DFT results

In2Mg4La (P4_2/mnm, tetragonal) was studied in r2SCAN meta-GGA, where its unscreened plasma energy of free electrons equals 3.48 eV, its lowest plasmon equals 11.30 eV, its plasmonic quality −ε1/ε2 at 633 nm equals 0.52, its sunlight absorbed by an opaque piece equals 36 %, its daylight through a 10 nm film equals 23 % and its width of hyperbolic range equals 0.00 eV. Within r2SCAN meta-GGA, RhZr2Sc (P4mm, tetragonal) is found to have a states at the Fermi level per eV per atom of its element (Sc 3d) of 0.70, a states at the Fermi level per eV per atom of its element (Zr 4d) of 0.70 and a states at the Fermi level per eV per atom of its element (Rh 4d) of 0.48. Within r2SCAN meta-GGA, PdZnPr2O6 (P2_1/c, monoclinic) is found to have an electron density of states mass of 2.9 m_e, an effective density of conduction states at 300 K of 1.3e+20 per cm³, a distance to the next conduction band of 0.00 eV, a hole mass of 2.8 m_e, a hole density of states mass of 4.4 m_e and an effective density of valence states at 300 K of 2.3e+20 per cm³. RbSb2F7 (P2_1/c, monoclinic) was studied in r2SCAN+rVV10, where its energy of formation equals -2.69 eV per atom. Ga6Cu3Y2 (P-62m, hexagonal) was studied in r2SCAN meta-GGA, where its permittivity at 633 nm (ε1) equals 0.42 and its permittivity at 633 nm (ε2) equals 20. BaRbPS4 (Pnma, orthorhombic) was studied in r2SCAN+rVV10, where its mean Bader basin volume (Rb) equals 28.8 Å³, its mean Bader basin volume (Ba) equals 26.1 Å³, its mean Bader basin volume (P) equals 9.8 Å³ and its mean Bader basin volume (S) equals 32.0 Å³. Within r2SCAN meta-GGA, Pt3Mg (Cmmm, orthorhombic) is found to have a mean Bader charge (Mg) of 1.64 e and a mean Bader charge (Pt) of -0.55 e. Within r2SCAN meta-GGA, La3InGa2 (P4/mmm) is found to have a wavelength (dip in reflectance) of 630 nm and a reflectance (dip in reflectance) of 58 %. Within r2SCAN meta-GGA, PdBaO3 (C2/m, monoclinic) is found to have an elastic constant (C44) of 6.5 GPa, an elastic constant (C55) of 22.6 GPa, an elastic constant (C66) of 36.8 GPa, an elastic constant (C15) of 17.3 GPa, an elastic constant (C25) of 6.2 GPa and an elastic constant (C35) of -1.0 GPa. K2Mo2O5(SeO3)2 (Pnma) was studied in r2SCAN meta-GGA, where its distance to the next valence band equals 0.00 eV. Zn3ScY2 (P4/mmm, tetragonal) was studied in r2SCAN meta-GGA, where its mean interband ε2 from 800 to 2500 nm equals 14. CaSrF4 (P4/mmm, tetragonal) was studied in r2SCAN meta-GGA, where its mean Bader charge (Sr) equals 1.71 e, its mean Bader charge (Ca) equals 1.71 e and its mean Bader charge (F) equals -0.85 e. Within r2SCAN meta-GGA, Zn5Pt4Ba2 (Fmmm, orthorhombic) is found to have a mean Bader basin volume (Ba) of 26.0 Å³, a mean Bader basin volume (Pt) of 25.4 Å³ and a mean Bader basin volume (Zn) of 15.1 Å³. Within HSE06 hybrid DFT, BeCdSn2As4 (I-4) is found to have a computed band gap of 0.84 eV. Ca8Sb5Br (I-4, tetragonal) was studied in r2SCAN+rVV10, where its electrons per atom (filled shells, Sb 5s) equals 1.8, its band centre from the valence band top (filled shells, Sb 5s) equals -8.53 eV, its electrons per atom (filled shells, Sb 5p) equals 5.0, its band centre from the valence band top (filled shells, Sb 5p) equals -1.62 eV, its electrons per atom (filled shells, Br 4p) equals 5.7 and its band centre from the valence band top (filled shells, Br 4p) equals -5.26 eV. Within r2SCAN meta-GGA, Sn2Zn3Ir2 (P6_3/mmc, hexagonal) (remark: metallic, and in good metals electrons carry most of the heat) is found to have a bulk over shear modulus of 3.21, a longitudinal sound speed of 4.25 km/s, a transverse sound speed of 1.99 km/s, a mean sound speed of 2.25 km/s, a Debye temperature of 257 K and a minimum lattice thermal conductivity of 0.68 W/(m K). Within r2SCAN+rVV10, Ba2GdGaS5 (P-1) is found to have a net moment of 0.00 μB per atom. Within HSE06 hybrid DFT, Zr3GeC2 (P6_3/mmc, hexagonal) is found to have a computed band gap of 0.00 eV. Within r2SCAN meta-GGA, Pa3Hg (P4/mmm) is found to have a width of hyperbolic range of 0.00 eV and a mean interband ε2 from 800 to 2500 nm of 66. Within r2SCAN meta-GGA, Zr2N2Te (P63/mmc) (remark: metallic, and in good metals electrons carry most of the heat) is found to have a bulk over shear modulus of 2.13, a longitudinal sound speed of 5.84 km/s, a transverse sound speed of 3.14 km/s, a mean sound speed of 3.50 km/s, a Debye temperature of 408 K and a minimum lattice thermal conductivity of 1.0 W/(m K). Within r2SCAN meta-GGA, PtZr2Hf (Imm2, orthorhombic) is found to have a permittivity at 633 nm (ε1) of -6.2 and a permittivity at 633 nm (ε2) of 22. Within r2SCAN+rVV10, CsI2 (I4/mmm) is found to have a computed least direct gap of 1.78 eV and a computed band gap with spin-orbit coupling of 1.59 eV. Within r2SCAN+U, Co2Ba2CsF11 (I-4m2, tetragonal) is found to have a distance to the next valence band of its spin of 0.00 eV. Al3Fe4V (P4/mmm, tetragonal) was studied in r2SCAN meta-GGA, where its plasma frequency equals 2.76 eV, its rms Fermi velocity equals 2.88 ×10⁵ m/s, its resistivity times mean free path equals 19.7 ×10⁻¹⁶ Ω m², its lowest plasma frequency equals 1.52 eV, its highest plasma frequency equals 3.21 eV and its resistivity times mean free path along best axis equals 14.7 ×10⁻¹⁶ Ω m².